| Formula | Symmetry | Method | Static dielectric constant |
|---|---|---|---|
| Rb₂CdSe₂O₆ | R3̄m | DFT (PBEsol) | 9 |